We ran TASK on KPN2 (Fd-3m) and found that its electron effective mass m* is 0.44 m_e.
We ran MGGAC on Rb$_3$SbTe$_3$ (R3m, no. 160) and found that its electron effective mass m* is 0.54 m_e.